First-principles data

crystal  space group  case  functional  remark  result
magnesium nickel oxide (Mg3NiO4)  No. 221  -  PBEsol+U  -  ε_∞ 3.93; lattice contribution to the permittivity ε_latt 6.72; refractive index n 1.98; birefringence Δn 0.000; reflectance R (hν < E_g) 0.108; electronic polarisability 8.74 Å³ per formula unit
Sb3AsS6  Pmc21  -  r2SCAN+rVV10 and r2SCAN  signs depend on the cell's orientation  piezoelectric coefficient e15 -0.93 C/m²; piezoelectric coefficient e24 0.04 C/m²; piezoelectric coefficient e31 -0.01 C/m²; piezoelectric coefficient e32 0.10 C/m²; piezoelectric coefficient e33 0.15 C/m²
lanthanum rhodium telluride (LaRhTe)  No. 216  -  r2SCAN and r2SCAN+rVV10  -  maximum Pockels coefficient r_max 2.12 pm/V; maximum n³r 121 pm/V; highest n³r normalized by the relative permittivity in the field direction 5.49 pm/V; refractive index n 3.855
Zn2Si2AsP3  C2  at 300 K  r²SCAN  -  cubic anharmonicity of the forces at classical thermal amplitudes as a percentage of the harmonic term 15; percentage contribution of four-phonon processes to the scattering of heat-carrying phonons 6; Wigner coherence term as a percentage of total κ_L 0.00
Ca5TeSe4  I4/m  -  r2SCAN+rVV10  -  constant-volume specific heat (Cv, 298 K) 0.370 J g⁻¹ K⁻¹
SmCo3Ga2 intermetallic  No. 191  -  r²SCAN  -  vibrational free energy at 50 K 29 meV per atom; vibrational free energy at 100 K 26 meV per atom; vibrational free energy at 200 K 6 meV per atom; vibrational free energy at 298 K -24 meV per atom; vibrational free energy at 600 K -160 meV per atom; vibrational free energy at 1000 K -399 meV per atom
SrLaCuGaO5  No. 8  at a temperature of 300 K  r²SCAN  -  cubic anharmonicity of the forces at classical thermal amplitudes as a percentage of the harmonic term 19; percentage contribution of four-phonon processes to the scattering of heat-carrying phonons 11; Wigner coherence term as a percentage of total κ_L 23
Ba3ZnON2  No. 123  -  r²SCAN  -  electron Fröhlich coupling constant 2.59; stabilisation energy of the electron polaron 95 meV; electron polaron mass 1.1 m_e; average energy of the polar longitudinal-optic modes 36 meV
Na2HgPb intermetallic  No. 216  -  r2SCAN + spin-orbit coupling  The undoped crystal's own electrons and holes change the coefficient by 10 μV/K or more up to 10²⁰ per cm³ at 300 K, up to 10²¹ at 600 K and up to 10²¹ at 900 K, and the second set's often at heavier doping and lower temperature too. Those values, of which some even have their sign reversed, hang on the overlap, and on giving electrons and holes the same relaxation time. r2SCAN can close a real gap. HSE06 gives these bands no gap  Seebeck coefficient S of the undoped material at 300 K -16 μV/K; Seebeck coefficient S of the undoped material at 600 K -32 μV/K; Seebeck coefficient S of the undoped material at 900 K -47 μV/K
lanthanum gallium phosphide (La2GaP)  No. 63  -  r²SCAN  -  phonon cutoff energy 32 meV
TeS2  C2  -  r²SCAN  signs depend on the cell's orientation  second-order NLO tensor element d22 201 pm/V; second-order NLO tensor element d16 -75.3 pm/V; second-order NLO tensor element d23 67.5 pm/V; second-order NLO tensor element d14 -20.6 pm/V
Ga4SnSb2Te  I-42m  at 600 K  r2SCAN+rVV10  -  lattice component of thermal conductivity (κ_l) 6.4 W/m·K; isotopically pure lattice thermal conductivity 6.4 W/m·K; κ_L at 100 nm grain size 3.3 W/m·K; lattice thermal diffusivity α_L 4.5 mm²/s; constant-volume volumetric heat capacity ρc_v 1.41 MJ/(m³ K); heat-capacity-weighted mean anharmonic linewidth relative to frequency (%) 1.8
Sr2(CN2)Cl2  No. 12  -  r²SCAN  -  centre of the most intense infrared absorption band 2038 cm-1; I_IR of the strongest band 3144 km/mol; total IR intensity 4389 km/mol; max. polar LO freq. 2115 cm-1
C6H5NO7PbS  P-1  electrons  HSE06 + spin-orbit coupling  The electrons are so heavy that they may hop rather than move in bands, which the calculation assumes  highest power factor normalised by the relaxation time at 300 K 4.7 ×10¹⁰ W/(m K² s); highest power factor normalised by the relaxation time at 600 K 4.7 ×10¹⁰ W/(m K² s); highest power factor normalised by the relaxation time at 900 K 4.6 ×10¹⁰ W/(m K² s)
SrSiAs2  I-42d  -  r2SCAN+rVV10 and r2SCAN  -  electron Fröhlich coupling constant 0.763; stabilisation energy of the electron polaron 16 meV; electron polaron mass 0.45 m_e; hole Fröhlich parameter α_h 0.655; binding energy of the hole polaron 14 meV; polaron mass for holes 0.34 m_e
ordered InSe0.25S0.75  No. 31  -  r2SCAN and r2SCAN+rVV10  -  max. polar LO freq. 338 cm-1
gadolinium chloride (Gd2Cl3)  No. 12  -  r2SCAN+rVV10  without LO-TO splitting  maximum zone-center phonon frequency (no LO-TO splitting) 244 cm-1
ytterbium rhodium boride (YbRh3B2)  No. 191  -  r²SCAN  -  d_NN(Rh–B) 2.17 Å; nearest-neighbour spacing d(Yb–Yb) 2.94 Å
BaCaZr2O6  Imm2  -  HSE06  -  ε_∞ 4.14; refractive index n 2.03; birefringence Δn 0.001; reflectance R (hν < E_g) 0.116; electronic polarisability 17.1 Å³ per formula unit
nickel vanadium oxide (NiV2O6)  No. 15  at a temperature of 300 K  r2SCAN+U  -  50% quantile of the κ_L-weighted phonon frequency distribution 70 cm-1; 90% quantile of the κ_L-weighted phonon frequency distribution 341 cm-1
Ba3CaSn2  Ibam  at 600 K  r²SCAN  -  50% quantile of the κ_L-weighted phonon frequency distribution 25 cm-1; 90% quantile of the κ_L-weighted phonon frequency distribution 95 cm-1
barium zinc arsenide (BaZn2As2)  No. 164  at a temperature of 300 K  r²SCAN  -  lattice thermal conductivity along the a axis within a single 100 nm grain 3.1 W/m·K; lattice thermal conductivity κ_L of an individual 100 nm crystallite along the b axis 3.1 W/m·K; κ_L ∥ c (within one 100 nm grain) 1.8 W/m·K
AgCuIn2S4  I-42m  -  r2SCAN + spin-orbit coupling  The undoped crystal's own electrons and holes change the coefficient by 10 μV/K or more up to 10¹⁹ per cm³ at 600 K and up to 10²⁰ at 900 K, and the second set's often at heavier doping and lower temperature too. Those values, of which some even have their sign reversed, hang on the gap, and on giving electrons and holes the same relaxation time. r2SCAN usually makes a gap too narrow. HSE06 gives these bands a gap of 1.09 eV  Seebeck coefficient S of the undoped material at 300 K -393 μV/K; Seebeck coefficient S of the undoped material at 600 K -190 μV/K; Seebeck coefficient S of the undoped material at 900 K -132 μV/K
Sc2PtAuGe2  P3m1  -  r²SCAN  -  ω_p (E ∥ a) 4.0 eV; ω_p (E ∥ c) 3.4 eV